DFT results

MoO2(acac)2 adsorbed on Mo(110) precovered with 3.4 C2H5 per nm², 1.75 nm² cell, acac: acetylacetonate; rev-vdW-DF2; shortest bond from adsorbate Mo to surface Mo 2.73 angstrom; minimum adsorbate–surface C–Mo distance 2.34 angstrom; minimum adsorbate–surface H–Mo distance 2.09 angstrom; minimum adsorbate–surface O–Mo distance 2.03 angstrom; d$_{max}$(C-C) within the adsorbate 1.53 angstrom; longest Mo-O bond length in the adsorbate 2.33 angstrom